Calculated properties

(Zn, Nb)-codoped w-GaN with Zn on 4.17% and Nb on 2.08% of cation sites, σ = 0, monodomain, single SQS configuration, Ga45Zn2NbN48 by DFT-HSE06 (remark: not checked against measurements) → e33 piezoelectric coefficient 0.79 C/m², e31 piezoelectric coefficient -0.40 C/m², e15 piezoelectric coefficient -0.28 C/m², e31,f -0.61 C/m²
amorphous AlF3, reaction Al* + 3 F* + H2(g) → Al vacancy + AlHF2(g) + HF(g) at a top Al atom (originally bonded to 5 F), cell area 1.39 nm² by r2SCAN+rVV10 (remark: this method missed its lab check on which materials etch; one site of one small amorphous model) → energy change of the overall reaction per etched atom 6.01 eV
TiN [Fm-3m], N vacancy at the cation-centered (111) coherent twin boundary by DFT-r2SCAN (remark: not checked against measurements) → segregation energy at the site closest to the fault plane (negative = bound) -0.093 eV
hydroxylated m-ZrO2(-111) slab carrying 4.5 bridging OH per nm², H2 adsorbed on a full inhibitor layer of butanal (bound by butanal + H* → C4H9O*; 3.0 per nm²), in-plane cell area 1.33 nm², pressure of the gas 10 Pa by transition-state theory on optB88-vdW//r2SCAN+rVV10 (remark: r2SCAN+rVV10 missed its lab check on layers' densities and losses; the reference surface relaxed to a lower form) → log10 θ_mol,eq (fractional, non-reactive) at 250 °C -7.8
scission of surface-bound CHCCHCHCHC into surface-bound CHCCH and CHCHC on Rh(211) by harmonic transition-state theory on optB88-vdW//rev-vdW-DF2 (remark: the same calculation in rev-vdW-DF2 missed its lab check on barriers) → log10 of the rate constant of the forward reaction in s⁻¹ at 200 °C -1.1, log10 of the rate constant of the forward reaction in s⁻¹ at 300 °C 1.5, log10 of the rate constant of the forward reaction in s⁻¹ at 400 °C 3.3, log10(k_rev/s⁻¹) at 300 °C, per site at unit coverages 1.6
thermal ALD of RhSi on Si-terminated MnP-type RhSi(011) (axes b < a < c) from Rh(Me-amd)(CO)2, then SiH3CH3, doses: 10 Pa for 2 s then 100 Pa for 10 s, with 5 s purges, Me-amd: N,N'-dimethylacetamidinate by a mean-field microkinetic model on rev-vdW-DF2 (worse than guessing on published processes) (remark: this model missed its lab check; growth from the precursor alone may be false; the precursor already loosens a ligand as it lands; the model has no sink for the precursor's carbon, so any that stays limits growth; unlimited, CVD-like growth from an endless supply of gas, with solid C favoured) → net Rh atom uptake per ALD cycle at 200 °C 4.0 atoms/nm², net Si atom uptake per ALD cycle at 200 °C 5.3 atoms/nm², net Rh atom uptake per ALD cycle at 300 °C 380 atoms/nm², net Si atom uptake per ALD cycle at 300 °C 380 atoms/nm², net Rh atom uptake per ALD cycle at 400 °C 14000 atoms/nm², net Si atom uptake per ALD cycle at 400 °C 15000 atoms/nm²
β-Si3N4, Pt-on-Si substitution, charge -3, spin 1/2, about C1 symmetry, nucleus: Si with 4 N at 1.70 to 1.76 Å, 2.84 Å from the atom with the most spin by DD-PBE0 on HSE06 geometries → Voronoi atomic spin population ρ 0.018 electrons
amorphous mixed oxide of indium, gallium and zinc in the atomic proportions 10:1:1, O atom (bonded to 2 In, 1 Ga and 1 Zn at 1.87 to 2.43 Å), quenched structure 4, no defects by HSE06 on r2SCAN geometries (remark: such values missed their lab check; a learned potential made the glass) → ¹⁷O QCC (C_Q) 2.16 MHz